DFT results

B3LYP-D4/C-PCM gives the fourth transition state in the aqueous cleavage of the Ge-O bond of Ge(OH)3-OSi(OH)3 (a cluster model of SiGe's oxide) by water (3 further explicit waters, in pure water, associative path; at this point: Ge-O breaks) (remark: the vibrations don't confirm a saddle) a Ge-O distance (bond to the leaving group) of 2.565 Å.
B3LYP-D4/C-PCM gives the third transition state in the aqueous cleavage of the Ge-O bond of GeCl3-OGeH3 (a cluster model of GeO2) by HCl (3 further explicit waters, etchant at 1 mol/L, its parts already together, associative path; at this point: Ge-O breaks) a Ge-O distance (bond to the leaving group) of 2.805 Å and a magnitude of the imaginary frequency of 32 cm-1.
B3LYP-D4/C-PCM gives the second intermediate in the aqueous cleavage of the Ge-O bond of Ge(OH)2F-OSiH3 (a cluster model of SiGe's oxide) by acid hydrolysis with H3O⁺ (3 further explicit waters, etchant at 1 mol/L, associative path; at this point: adduct) a Ge-O distance (bond to the leaving group) of 2.037 Å.
B3LYP-D4/C-PCM predicts that the second intermediate in the aqueous cleavage of the Ge-O bond of Ge(OH)2F-OGe(OH)3 (a cluster model of GeO2) by HF with H3O⁺ (3 further explicit waters, etchant at 1 mol/L, its parts already together, associative path; at this point: adduct) has a Ge-O distance (bond to the leaving group) of 1.966 Å.